With r²SCAN+D3(BJ), we obtain for NbW3S7Se in P3m1 an a of 3.224 angstrom and a c of 24.71 angstrom.
Calculations on NiCu₃Al(112̄0) surface in R3m (9.1 Å thick layer) with MS1 yield a total magnetic moment per atom of 0.1 Bohr magnetons per atom.
With DFT-LDA, we obtain for In-site Ta in D019 Ti₃In (substitution level 1/6) a DOS near EF (about ±0.4 eV) of 1.304 states/eV per atom.
Calculations on Te-site Se (site 3 of 6) in MgHg₂Te₃ in P3m1 (substitution level 1/18) with MACE-MPA-0+D3(BJ) (machine-learned potential) yield an energy of substitution of -0.4 eV.
Calculations on IrRh3Cu3 in P63/m with PET-MAD-S 1.6 (machine-learned potential) (remark: without LO-TO splitting) yield an ω_max(Γ) of 238 cm-1.
With PET-OMat-S (machine-learned potential), we obtain for MnAuO₃(100) surface in P2₁/m (17.8 Å thick layer) (remark: not the ground state) a surface energy γ of 1.0 J m⁻².
Calculations on Cd-site Li in Mg₂CdHgSe₄ in P3m1 (substitution level 1/4) with r2SCAN meta-GGA (remark: doubtful: the moment doesn't fit the electron count, so bands are partly filled on this k-mesh) yield a total magnetic moment per cell of 0.555 μ_B and a largest single-site spin moment (m_max) of 0.064 μ_B.
With PBEsol+DMFT, we obtain for Cu-site Au in CuAsO₄ in I4̄ (substitution level 1/4) a maximum long-time d-shell magnetic moment in the paramagnetic phase of 0.030 μ_B and a largest instantaneous d-shell magnetic moment of 0.826 μ_B.
With DFT (PBEsol), we obtain for a (110) film of Y4RuCu3 (about 7 Å thick, with Mn for the outermost Cu) an average nearest-neighbor distance ⟨dNN⟩ of 2.868 angstrom, a vertical distance between the top and bottom atoms of 4.905 angstrom and a first-neighbor distance from a substitutional site to the film's host atoms of 2.776 angstrom.
With DFT-LDA, we obtain for a neutral Sb interstitial in Ga₆P₃As₂Sb in Pmm2 (24-site supercell, all Δμ = 0 relative to the elemental phases) (remark: doubtful: it includes the strain energy of another functional's geometry) a formation energy E_f of 3.2 eV.
Calculations on Pb-site Sb in a sheet of CaPb₂O₂Cl₂ (substitution level 1/10) with r2SCAN meta-GGA (remark: doubtful) yield an ionization potential (IP) of 4.3 eV.
With HSE06 hybrid DFT, we obtain for Ca₄YSe₅(001) surface in I4/mmm (14.6 Å thick layer) a vacuum work function of 2.3 eV.